r2SCAN + spin-orbit coupling gives triclinic C₁₇H₁₆OS (P1̄) a valence-band spin-splitting energy of 0.00 meV, a valence-band spin-splitting strength α_v of 0.00 eV Å, a conduction-electron spin splitting of 0.00 meV and a spin-splitting coefficient α for conduction electrons of 0.00 eV Å. DFT-r2SCAN predicts that cubic Rb₄KPd₃F₁₂ (Im3̄m) has a Pd 4d partial density of states at the Fermi level per eV per Pd atom of 1.35 and a F 2p partial density of states at the Fermi level per eV per F atom of 0.18. r2SCAN+rVV10 gives trigonal HfNbTe₄ (P3̄m1) an average volume of hafnium atoms by Bader partitioning of 14.5 Å^3, an average volume of niobium atoms by Bader partitioning of 16.0 Å^3 and an average volume of tellurium atoms by Bader partitioning of 35.7 Å^3. r2SCAN+U gives cubic Cs₂NiF₆ (Fm3̄m) a Cs 5p orbital occupancy per atom of 6.0, a Cs 5p-band center vs. VBM (occupied states) of -3.78 eV, a Ni 3d orbital occupancy per atom of 7.7, a Ni 3d-band center vs. VBM (occupied states) of -3.16 eV, a F 2p orbital occupancy per atom of 5.6 and a F 2p-band center vs. VBM (occupied states) of -1.28 eV. r2SCAN+rVV10 gives monoclinic SrSeO₃ (P2₁/c) an electron effective mass along c of 1.6 m_e, an electron m* (∥ b) of 2.6 m_e and an electron effective mass perpendicular to the bc plane of 15 m_e. DFT-r2SCAN predicts that tetragonal NbCo₂Pd (P4/mmm) has an ε_2 at 3 eV excluding the intraband (Drude) term of 29 and an ε_2 at 5 eV excluding the intraband (Drude) term of 8.4. DFT-r2SCAN gives rhombohedral Gd₃YO₆ (R3̄) an incompressibility of 142 GPa. DFT-r2SCAN gives tetragonal Ca₂Ni₃IrSi₄ (P4̄m2) a volume-specific absorption cross-section σ_abs/V of a small sphere in H₂O (400–700 nm) of 23 μm²/μm³ and a volume-specific absorption cross-section σ_abs/V of a small sphere in H₂O (700–1350 nm) of 5.6 μm²/μm³. DFT-r2SCAN predicts that CmAg5 (F-43m) has a volume-specific absorption cross-section σ_abs/V of a small sphere in H₂O (400–700 nm) of 26 μm²/μm³ and a volume-specific absorption cross-section σ_abs/V of a small sphere in H₂O (700–1350 nm) of 5.2 μm²/μm³. DFT-r2SCAN gives tetragonal LaHfZn₂ (P4/mmm) a product of resistivity and electron mean free path along the least favourable axis of 32.7 ×10⁻¹⁶ Ω m². r2SCAN+U gives orthorhombic BaDyCo₄O₇ (Cmc2₁) a ΔE_f of -2.05 eV/atom. DFT-r2SCAN gives tetragonal Mn₂Co₂Ni₂InAl (P4̄m2) a D(E_F) of 0.27 per eV per atom. r2SCAN+rVV10 gives monoclinic FePd₂Te₆ (C2/m) an absolute local spin moment on Fe including SOC of 2.68 Bohr magnetons. DFT-r2SCAN gives hexagonal Ta₂CrB₆ (P6/mmm) a volume-specific absorption cross-section σ_abs/V of a small sphere in H₂O (400–700 nm) of 16 μm²/μm³ and a volume-specific absorption cross-section σ_abs/V of a small sphere in H₂O (700–1350 nm) of 4.1 μm²/μm³. DFT-r2SCAN gives hexagonal Y₃Fe₃Bi (P6₃/m) a product of resistivity and electron mean free path along the least favourable axis of 40.2 ×10⁻¹⁶ Ω m² and a transport spin polarization of 15 %. DFT-r2SCAN gives BaOs2P2 (I4/mmm) an incompressibility of 105 GPa.